Calculated properties

One CH4 molecule in porous organosilica glass (SiCOH) with Me/Si = 2/3 (simulation cell: Si27C18O45H54) (at rest in the lowest-energy site of one cell, centered 2.55 Å from the nearest atom of the pristine glass, shortest H–H contact 2.34 Å) was studied in r2SCAN+rVV10 (remark: the glass is a bond-switching model), where its QTAIM charge of the molecule equals 0.00 e, its greatest distance between bonded atoms of the molecule equals 1.093 Å, its Δr_max of the host atoms equals 0.42 Å and its deformation energy of the glass equals 0.03 eV.

Within r2SCAN+rVV10, one H2O molecule in hydrogen-containing amorphous carbon (36 at.% H, cell formula C96H54) (at one cell's bottleneck, in a ring of 21 C atoms, centred 1.31 Å from the nearest atom of the undisturbed glass, closest contact H to C 1.73 Å, at the transition state) (remark: the glass is a bond-switching model; for the intact gas, which may also react with the glass) is found to have a QTAIM charge of the molecule of -0.04 e, a greatest distance between bonded atoms of the molecule of 0.970 Å, a Δr_max of the host atoms of 0.81 Å and a deformation energy of the glass of 0.57 eV.

One NH3 molecule in hydrogen-free silicon oxycarbide glass with 9 atomic percent carbon (simulated as Si42C10O64) (site of lowest insertion energy in one supercell, nearest atom of the unperturbed glass 2.38 Å from its center, tightest contact N–Si 1.97 Å, thermal motion neglected) was studied in r2SCAN+rVV10 (remark: the glass is a bond-switching model; for the intact gas, which may also react with the glass), where its QTAIM charge of the molecule equals 0.08 e, its greatest distance between bonded atoms of the molecule equals 1.026 Å, its Δr_max of the host atoms equals 0.35 Å and its deformation energy of the glass equals 1.16 eV.

Within r2SCAN+rVV10, one CO2 molecule in amorphous hydrogenated silicon with 10 at.% hydrogen content (simulated as H12Si108) (site of lowest insertion energy in one supercell, nearest atom of the unperturbed glass 2.36 Å from its center, tightest contact O–H 2.32 Å, thermal motion neglected) (remark: a learned potential made the glass; for the intact gas, which may also react with the glass) is found to have a QTAIM charge of the molecule of -0.08 e, a greatest distance between bonded atoms of the molecule of 1.171 Å, a Δr_max of the host atoms of 0.24 Å and a deformation energy of the glass of 0.06 eV.